Task: estimate the GFN1-xTB (tight binding) result for WMo3S6Se2 (#44) (+5.4% shear strain between [001] and [100]) (remark: doubtful: it relaxed to a cell whose proportions differ from the given one's by over 8%).
Answer: harmonic mean of the directional hole effective masses 1.243 m_e, ΔE vs. the undeformed cell 9.891 meV atom⁻¹ and shear stress σs 3.250 GPa